Simulation summary

With DFT-HSE06, we obtain for a Si atom occupying an Y lattice site in cubic yttria [Ia-3] (charge +2, spin 1/2, on the Y site with 6 O at a mean 2.28 Å, about C1 symmetry, nucleus: Si with 4 O at 1.68 to 1.69 Å, part of the defect, 2.97 Å from the atom with the most spin) a net spin on the atom (in its Voronoi cell) of -0.003 electrons, a net p spin on the atom (in its PAW sphere) of -0.001 electrons and a net d spin on the atom (in its PAW sphere) of -0.001 electrons.
Calculations on F on O's site next to W on Hf's site in HfZrO4 [Pc] (polar orthorhombic phase, Hf and Zr in alternate (001) planes, charge -1, spin 1, on the O site with 2 Hf and 1 Zr at a mean 2.11 Å, about C1 symmetry, nucleus: Zr with 7 O at 2.04 to 2.28 Å, 3.39 Å from the atom with the most spin) with PBEsol on HSE06 geometries yield a net spin on the atom (in its Voronoi cell) of 0.017 electrons.
With PBEsol on HSE06 geometries, we obtain for Au on Si's site in 4H-SiC [P63mc] (4H polytype, charge -1, spin 1, on the hexagonal site of Si, about Cs symmetry, nucleus: Au with 4 C at 2.13 to 2.14 Å, part of the defect and with the most spin) (remark: the ground state is unsure) a net spin on the atom (in its Voronoi cell) of 0.423 electrons.
Calculations on a Co atom occupying a Si lattice site in zinc-blende SiGe (an ordered alloy, charge -1, spin 1, about Cs symmetry, nucleus: Si with 4 Ge at 2.41 to 2.42 Å, 3.85 Å from the atom with the most spin, mean of 2 alike) with DD-PBE0 on HSE06 geometries yield a net spin on the atom (in its Voronoi cell) of -0.011 electrons.
With r²SCAN on HSE06 geometries, we obtain for Mg on Hf's site next to Ta on Hf's site in monoclinic HfO2 [P21/c] (charge -2, spin 1/2, about C1 symmetry, nucleus: Hf with 7 O at 2.05 to 2.24 Å, 3.43 Å from the atom with the most spin) a net spin on the atom (in its Voronoi cell) of 0.010 electrons.
Calculations on a Pb atom occupying a Si lattice site in beta-silicon nitride (charge -1, spin 1/2, about Cs symmetry, nucleus: Si with 4 N at 1.65 to 1.76 Å, 3.04 Å from the atom with the most spin, mean of 2 alike) with r²SCAN on HSE06 geometries (remark: this charge is never the stable one) yield a net spin on the atom (in its Voronoi cell) of 0.003 electrons.
With PBEsol on HSE06 geometries, we obtain for an Au atom occupying a Ga lattice site in gallium(III) nitride (GaN) (charge 0, spin 1, about Cs symmetry, nucleus: Au with 4 N at 2.12 to 2.20 Å, part of the defect and with the most spin) (remark: the ground state is unsure) a net spin on the atom (in its Voronoi cell) of 0.592 electrons.
With DD-PBE0 on HSE06 geometries, we obtain for the complex formed by a Cl atom occupying an O lattice site and a Mg atom occupying a Zr lattice site in monoclinic zirconium dioxide [P2<sub>1</sub>/c] (charge -2, spin 1/2, on the O site with 3 Zr at a mean 2.09 Å, about C1 symmetry, nucleus: Zr with 7 O at 2.04 to 2.30 Å, 5.63 Å from the atom with the most spin) a net spin on the atom (in its Voronoi cell) of 0.006 electrons.
With PBEsol on HSE06 geometries, we obtain for Au at a substitutional site in germanium (Ge) (at the measured lattice, charge 0, spin 1/2, about Cs symmetry, nucleus: Ge with 4 Ge at 2.43 to 2.46 Å, 4.73 Å from the atom with the most spin, mean of 2 alike) (remark: sensitive to the k-mesh) a net spin on the atom (in its Voronoi cell) of 0.015 electrons.
With r²SCAN on HSE06 geometries, we obtain for Cd on Ga's site next to a vacancy of P in zinc-blende GaP [F-43m] (charge +1, spin 1/2, about Cs symmetry, nucleus: Ga with 4 P at 2.36 to 2.39 Å, 3.7 Å from the atom with the most spin, mean of 2 alike) (remark: this charge is never the stable one) a net spin on the atom (in its Voronoi cell) of 0.007 electrons.
With PBEsol on HSE06 geometries, we obtain for a Cr atom occupying a Si lattice site in sinoite (disilicon dinitride oxide) (charge -2, spin 2, about C1 symmetry, nucleus: Si with 1 O at 1.63 Å and 3 N at 1.64 to 1.74 Å, 3.04 Å from the atom with the most spin) a net spin on the atom (in its Voronoi cell) of 0.017 electrons.
With PBEsol on HSE06 geometries, we obtain for a Sn atom occupying a Hf lattice site in hafnon (hafnium orthosilicate) (charge +1, spin 1/2, about C1 symmetry, nucleus: Si with 4 O at 1.61 to 1.66 Å, 2.94 Å from the atom with the most spin) a net spin on the atom (in its Voronoi cell) of -0.003 electrons.
Calculations on the complex formed by a C atom occupying an O lattice site and a missing O atom in β-gallium(III) oxide [C2/m] (charge -1, spin 1/2, on the O site with 3 Ga at a mean 1.91 Å and the O site with 4 Ga at a mean 2.01 Å, about Cs symmetry, nucleus: C with 4 Ga at 1.93 to 1.96 Å, part of the defect, 4.1 Å from the atom with the most spin) with r²SCAN on HSE06 geometries (remark: this charge is never the stable one) yield a net spin on the atom (in its Voronoi cell) of 0.059 electrons.
Calculations on a Ti interstitial defect in gallium(III) arsenide (GaAs) (charge +2, spin 1, about C3v symmetry, nucleus: Ga with 4 As at 2.44 to 2.46 Å, 6.21 Å from the atom with the most spin, mean of 3 alike) with r²SCAN on HSE06 geometries yield a net spin on the atom (in its Voronoi cell) of 0.001 electrons.
Calculations on N on P's site next to a vacancy of P in zinc-blende InP [F-43m] (charge 0, spin 1/2, about C1 symmetry, nucleus: In with 4 P at 2.56 to 2.57 Å, 4.27 Å from the atom with the most spin) with r²SCAN on HSE06 geometries (remark: this charge is never the stable one) yield a net spin on the atom (in its Voronoi cell) of 0.013 electrons.
Calculations on the complex formed by a F atom occupying an O lattice site and a missing O atom in hexagonal lanthana [P-3m1] (charge -2, spin 3/2, on the O site with 6 La at a mean 2.73 Å and the O site with 4 La at a mean 2.39 Å, about Cs symmetry, nucleus: La with 5 O at 2.35 to 3.02 Å and 1 F at 2.91 Å, with the most spin, mean of 2 alike) with PBEsol on HSE06 geometries (remark: the ground state is unsure) yield a net spin on the atom (in its Voronoi cell) of 0.363 electrons.